Computed values

## orthorhombic Sc2Se3(001) covered by tetragonal AlGaAs2(100) [zincblende (110)]
r2SCAN+rVV10 with HSE06 band edges results
valence-band offset (AlGaAs2 minus Sc2Se3): 0.666 eV
conduction-band offset (AlGaAs2 minus Sc2Se3): 1.17 eV

## face-centered cubic Al(111) on hexagonal ZnS(0001)A [4H polytype]
r2SCAN+rVV10 results
shortest interatomic distance across the interface: 2.28 Å
interfacial dipole energy: -0.809 eV

## cubic GaAs(100) covered by orthorhombic SrBi2Ta2O9(100)
r2SCAN+rVV10 with HSE06 band edges results
valence-band offset (SrBi2Ta2O9 minus GaAs): -2.55 eV
conduction-band offset (SrBi2Ta2O9 minus GaAs): -0.119 eV

## P21/m HfTe3(001) on Ia-3 La2O3(110)
r2SCAN+rVV10 with HSE06 band edges results
remark: this method failed a lab check: a barrier's change between two metals on one substrate
electron barrier height: 4.11 eV
hole barrier height: 0.796 eV

## cubic Si(111) covered by hexagonal LaBr3(10-10)
r2SCAN+rVV10 with HSE06 band edges results
valence-band offset (LaBr3 minus Si): -2.53 eV
conduction-band offset (LaBr3 minus Si): 0.758 eV

## Ta0.7Al0.3O2.2/4H-SiC insulator-semiconductor interface
r2SCAN with hybrid band edges results
remark: a learned potential made the glass
valence band offset (barrier for holes from 4H-SiC into Ta0.7Al0.3O2.2): 2.63 eV

## face-centered cubic Rh(110) on cubic AlAs(110), lattice match 2
r2SCAN+rVV10 results
shortest interatomic distance across the interface: 2.31 Å
interfacial dipole energy: -0.177 eV

## InAlAs (25% In)/GaAs heterojunction (substrate: GaAs(001))
HSE06+SOC results
conduction-band offset (GaAs minus In0.25Al0.75As): -0.175 eV
valence-band offset (In0.25Al0.75As minus GaAs): -0.312 eV
calculated Eg(In0.25Al0.75As): 1.79 eV
calculated Eg(GaAs): 1.30 eV

## trigonal Er2O2Se(0001) on tetragonal CuGaSe2(101)
r2SCAN+rVV10 results
work of separation (WoS): 0.640 J m⁻²
shortest interatomic distance across the interface: 1.86 Å
interfacial dipole energy: -1.14 eV

## PtSeTe/PtTeS bilayer
r2SCAN+rVV10 with HSE06 band edges results
remark: unreliable, as it has next to no gap
conduction-band offset (PtSeTe minus PtTeS): 1.09 eV

## orthorhombic Gd3NbO7(111) covered by trigonal Se(10-10)
r2SCAN+rVV10 with HSE06 band edges results
remark: 4f levels left out
valence-band offset (Se minus Gd3NbO7): 1.93 eV
conduction-band offset (Se minus Gd3NbO7): -0.755 eV

## R-3m NaTlO2(10-14) on P42/mnm SnO2(110)
r2SCAN+rVV10 results
work of separation (WoS): 1.53 J m⁻²
shortest interatomic distance across the interface: 2.07 Å
interfacial dipole energy: -2.26 eV